Compound & System & Method & Remark & Shortest interfacial Si–Rh bond, adsorbate Si to surface Rh [Å] & Maximum Si-H bond length within the adsorbate [Å] \\
\hline
SiH3 adsorbed on Rh(111) precovered with 11.9 F per nm² & 1.01 nm² cell & rev-vdW-DF2 & an adsorbed state may be short-lived & 2.50 & 1.49 \\